Calculated properties

Si(100)-(2×1), with one F on each dimer atom, surface Si atom (bonded to H and 3 Si; 1.5 Å below the adsorbate-free surface's top heavy atom) beside reacted SiH3(NiPr2) (split into C6H16FNSi (with F from the slab, with no bond to the surface) and H (on Si)), coverage 0.85 per nm² by r²SCAN+rVV10 (remark: other products may be lower) -> bonded Si–H distance 1.48 angstrom, d_min(Si–Si) 2.35 angstrom, longest Si–Si bond length 2.41 angstrom
clean (0001) surface of β-Si3N4, Si atom (in C8H21N2Si; bonded to H and 2 N, and to N of the surface) of reacted SiH2(NEt2)2 (split into C8H21N2Si (on N and Si) and H (on Si)), coverage 0.67 per nm² by r²SCAN+rVV10 (remark: the surface is metastable, as it has a lower form; other products may be lower) -> bonded Si–H distance 1.47 angstrom, minimum Si–N bond length 1.72 angstrom, maximum Si–N bond length 1.86 angstrom, distance from adsorbate Si to the bonded surface N atom 1.71 angstrom, z − z(top heavy atom of the adsorbate-free surface) 1.4 angstrom